With r2SCAN on HSE06 geometries, we obtain for the B_{C}–Al_{Si} complex in zinc-blende CSi (3C polytype, charge -1, spin 1/2, about C3v symmetry, nucleus: C with 4 Si at 1.87 to 1.91 Å, 2.98 Å from the atom with the most spin, mean of 3 alike) a net spin on the atom (in its Voronoi cell) of 0.046 electrons.

Calculations on the Sc_{Hf}–Al_{Hf} complex in HfO2 in Pca2_1 (charge -1, spin 1/2, about C1 symmetry, nucleus: Hf with 7 O at 2.03 to 2.29 Å, 2.29 Å from the atom with the most spin) with DD-PBE0 on HSE06 geometries (remark: this charge is never the stable one; the electron may be partly the host's own) yield a net spin on the atom (in its Voronoi cell) of -0.006 electrons.